Zn$_{3}$Pb in Pm$\bar{3}$m, No. 221 | PBE | density of states within about 0.4 eV of the Fermi level: 0.409 states/eV per atom | shear modulus (Hill average): 5.76 GPa | Young's modulus (Hill average): 16.59 GPa | Poisson's ratio (Hill average): 0.439 | longitudinal speed of sound in a polycrystal: 2.550 km/s | transverse speed of sound in a polycrystal: 0.840 km/s
Si$_{4}$CGe$_{3}$ in R3m, No. 160, neutral Ge-on-Si antisite (site 3 of 4), supercell of 32 atoms | GFN1-xTB (tight binding) | density of states within about 0.4 eV of the Fermi level: 0.089 states/eV per atom
TaPtS$_{2}$Se$_{2}$ in P$\bar{3}$m1, No. 164, neutral vacancy on the Ta sublattice, supercell of 24 atoms | PBE | density of states within about 0.4 eV of the Fermi level: 0.326 states/eV per atom
Si$_{7}$C in Cm, No. 8, neutral C-on-Si antisite (site 6 of 7), supercell of 32 atoms | PBE | density of states within about 0.4 eV of the Fermi level: 0.174 states/eV per atom
Pa3Sb4 in I-43d | WC | density of states within about 0.4 eV of the Fermi level: 2.369 states/eV per atom
Si5C3 in P3m1 | TPSS | density of states within about 0.4 eV of the Fermi level: 0.172 states/eV per atom
Ni$_{2}$CuSn in Amm2, No. 38, Pb-on-Sn substitution (site 1 of 2), sublattice concentration 1/8 | PBEsol | density of states within about 0.4 eV of the Fermi level: 0.626 states/eV per atom
FeSe, As-on-Se substitution in a sheet, 5.56% As doping | PBE (remark: doubtful) | density of states within about 0.4 eV of the Fermi level: 0.794 states/eV per atom